Computed values

Compound  Symmetry  Case  Method  Remark  Result  expt.
hexagonal V3S4  P6_3/m, hexagonal  +1.6% [11-20] uniaxial strain  r2SCAN meta-GGA  -  density of states within about 0.4 eV of the Fermi level 0.507 states/eV per atom; energy relative to the unstrained cell 1.415 meV/atom; uniaxial stress, positive in tension 1.697 GPa  -
B4NP2As  Amm2  -  r2SCAN meta-GGA  -  volume 11 Å³ per atom  -
trigonal Al3P2As  P3m1, trigonal  -  PBE0@PBE  -  calculated smallest direct gap 3.836 eV  -
t-HfO2  -  -  DFT (PBE)  doubtful  lowest optical phonon at the zone centre (negative if imaginary) 41.65 cm⁻¹  -
trigonal ordered Ge0.25Si0.75C  P3m1, trigonal  constrained to the PbSi3C4 lattice  PET-OMat-S (machine-learned potential)  -  bulk modulus 113 GPa  -
Mg2SnBr6  -  two-dimensional crystal, ε_biax = +1.5% in plane  DFT-LDA  -  electron affinity 3.9 eV  -
rhombohedral ordered Sn0.5Si2.5N4  R-3m, rhombohedral  -  DFT (PBEsol)  doubtful  hole mass (harmonic mean over directions) 0.984 m_e  -
orthorhombic Ta2O5  Pmm2, orthorhombic  biaxially strained by +2% in the (001) plane  DFT (PBE)  -  lattice constant a 3.943 Å; lattice constant b 7.565 Å; lattice constant c 6.163 Å; density 7.982 g/cm³; mean distance to the nearest neighbour 1.964 Å; shortest distance from Ta to its first shell of neighbours 1.929 Å  unstrained Ta2O5 (rhombic): density 8.2 g/cm³
L12 PdNi3  -  -  MACE-MPA-0 (machine-learned potential)  -  energy of formation 0.0 eV per atom  -
Tl2SnGeCl6  P4/mmm  -  PET-MAD-S 1.6 (machine-learned potential)  -  volume 31 Å³ per atom  -
antifluorite Li2Se  Fm-3m  +1.5% biaxial strain in the (110) plane, other dimensions held  GW (G₀W₀@PBE)  -  calculated band gap 4.5 eV  -
tetragonal Ca4BiAs  I4mm, tetragonal  P = 2 GPa  r2SCAN meta-GGA  -  volume 29 Å³ per atom  -
tetragonal Al4NbRu5  P4/m, tetragonal  -  DFT (PBEsol)  -  lattice constant a 6.704 Å; lattice constant c 3.039 Å; density 8.587 g/cm³; mean distance to the nearest neighbour 2.595 Å; shortest distance from Al to its first shell of neighbours 2.586 Å; longest distance from Al to its first shell of neighbours 2.615 Å  -
rhombohedral LiAgO  R3m, rhombohedral  -  DFT (PBE)  -  lattice constant a 3.231 Å; lattice constant c 49.01 Å; density 5.884 g/cm³; mean distance to the nearest neighbour 2.109 Å; shortest distance from Ag to another atom 2.141 Å  -
trigonal ZrSSe  P3m1, trigonal  -  PBE+D3(BJ)  -  volume 23 Å³ per atom  -
FeCo2Ni  P4/mmm  -  MEAM (force field)  -  volume 11 Å³ per atom  -
monoclinic CSi2N4  P2_1/m, monoclinic  -  PET-OMAD-S (machine-learned potential)  -  volume 9 Å³ per atom  -
orthorhombic Cr2MoCN2  Amm2, orthorhombic  P = 4 GPa  DFT (PBE)  -  volume 9 Å³ per atom  -
cubic TiCo2Be  Fm-3m, cubic  -  DFT-LDA  -  mean Fermi velocity 3.444 10⁵ m/s  -
rhombohedral LuAlO3  R32, rhombohedral  -  DFT (PBE)  -  calculated band gap 4.1 eV  -
rhombohedral MoS2  -  -  HSE06@PBE  -  calculated smallest direct gap 2.277 eV  -
rhombohedral Zn3InAlO6  R3m, rhombohedral  -  DFT (PBEsol)  -  volume 12 Å³ per atom  -
tetragonal FePt2Ni9  P4/mmm, tetragonal  biaxially strained by +3% in the (110) plane  DFT (PBEsol)  -  net moment 0.8 μB per atom  -
monoclinic BiSbS3  C2, monoclinic  biaxially strained by +2% in the (001) plane  r2SCAN+D4  doubtful: the k-points may have missed a band edge, or a crossing of bands  mean electron mass 0.66 electron masses  -